r2SCAN+rVV10 run on Cs3SbS3 [P213, #198], (210)-oriented surface, Cs termination above 2 S, from the bulk band edges finished: EA = 1.13 eV
r2SCAN+rVV10 run on HgCdSeS [R3m, #160], (01-18)-oriented surface, HgCdSeS termination above HgCdSeS, from the bulk band edges finished: EA = 5.39 eV